| crystal | space group | system | method | remark | mass-weighted displacement ΔQ between charge states +1 and 0 [amu^½ Å] | maximum atomic displacement between charge states +1 and 0 [angstrom] |
|---|---|---|---|---|---|---|
| diamond cubic Si | Fd-3m | Pt_i, overall spin moment 1 μB when the defect charge is +1, 0 μB when it is 0 | DFT (r2SCAN) | one charge would lose its carrier to a band; depends on the cell's size | 0.62 | 0.04 |